[optB88-vdW] AsLa3PSe (space group C2/c) (remark: doubtful: it includes the strain energy of another functional's geometry): alloy formation enthalpy from the Immm parent compounds La3As2Se and La3P2Se = 1.526 meV per atom